compound  symmetry  case  functional  upper cut-off frequency enclosing 50% of the integrated spectral thermal conductivity κ(ω) for 100 nm grains [cm^-1]  upper cut-off frequency enclosing 90% of the integrated spectral thermal conductivity κ(ω) for 100 nm grains [cm^-1]
Y$_{3}$In$_{3}$TiS$_{8}$  R$\bar{3}$m  calculated at 300 K  r²SCAN+rVV10  113  240
NiInCr4Se8  F-43m  at 300 K  r2SCAN  58  131